Simulation summary

At the DFT (PBEsol) level, cubic MgCoNiIn [F-43m, no. 216] shows a volume of 14.0 Å³/atom.

According to PBEsol+DMFT, NbSe2 [R-3m] has a largest lasting moment of a d shell in the paramagnet of 0.193 μB, a largest instantaneous moment of a d shell of 1.706 μB and a mass enhancement of the quasiparticles of 1.126.

At the DFT-LDA level, rhombohedral CoPtNiSi3 [R3m, no. 160] shows a density of states within about 0.4 eV of the Fermi level of 0.486 states/eV per atom.

At the DFT (r2SCAN) level, tetragonal Sc2Ni8ZnAu [P-4m2, no. 115] (2/2 SL) shows a volume of 12.7 Å³/atom.